| Formula | Space group | System | Functional | Remark | Result |
|---|---|---|---|---|---|
| orthorhombic Al2GaCo | Cmcm | - | PBEsol | - | ΔH_f -0.32 eV per atom |
| trigonal Sn2CaTe3 | P-3m1 | +2% biaxial strain parallel to (0001) | HSE06 | - | lattice parameter a 4.603 Å; c lattice constant 10.89 Å; D_calc 5.486 g/cm^3; average nearest-neighbor distance 3.213 Å; minimum first-shell distance around Sn 3.204 Å; distance from tin to the furthest atom in its first coordination sphere 3.230 Å |
| C6H8N2O2S | P21/c | - | HSE06+D3(BJ) | - | calculated E_g^dir 4.095 eV |
| rhombohedral tin carbide (SnC) | R3m | - | HSE06 | - | calculated energy band gap 1.73 eV |
| tetragonal lithium gallium sulfide (LiGaS2) | P-4m2 | - | PBEsol | - | configurational energy (I-42d ordering taken as zero) 18.38 meV atom⁻¹ |
| tetragonal Hg2CdMgSe4 | I-42m | - | PBEsol | doubtful: the gap is so narrow that the bands may be inverted | hole effective mass (harmonic mean over directions) 0.081 m₀ |
| C8H9N3O2Se2 | P-1 | - | HSE06+D3(BJ) | without LO-TO splitting | top zone-centre optical mode 3250 cm⁻¹ |
| Li2SnGeS4 | Cm | -1% biaxial strain in the (100) plane | r²SCAN | doubtful | hole effective mass (harmonic mean over directions) 0.649 m₀ |
| tetragonal Hg2PdTa | P4/mmm | - | PBEsol+DMFT | - | largest long-lived d-shell local moment in the paramagnetic state 0.030 Bohr magnetons; highest instantaneous on-site magnetic moment of the d electrons 0.720 Bohr magnetons; mass enhancement m*/m 1.010 |
| Cu3AgZn2Si2Se8 | C2 | - | PET-OMAD-S (machine-learned potential) | - | ΔH_f -0.36 eV per atom |
| trigonal Cu3W2Ti2 | P3m1 | - | r2SCAN+SOC | - | electronic density of states near the Fermi level (within about 0.2 eV) 0.764 states/eV per atom |
| rhombohedral cadmium hafnate (CdHfO3) | R-3 | - | LDA | - | effective mass of electrons 0.42 m₀ |
| orthorhombic Mg2Ca2SiGe | Pmc21 | - | PBEsol+D3(BJ) | doubtful: it includes the strain energy of another functional's geometry | ΔH_f -0.61 eV per atom |
| Sn2SeTe | - | sheet | r2SCAN-L | - | VBM depth below vacuum 4.15 eV |
| tetragonal Cu2Pt9Fe | P4/mmm | - | SOGGA | doubtful: it includes the strain energy of another functional's geometry | ΔH_f -0.14 eV per atom |
| orthorhombic Ta2NaKO6 | Amm2 | -1.5% biaxial strain parallel to (100) | PBEsol | - | lowest optical-branch frequency at the BZ center (negative for an imaginary mode) -106.3 cm⁻¹; average ε_∞ 5.358; orientationally averaged refractive index in the long-wavelength limit 2.315 |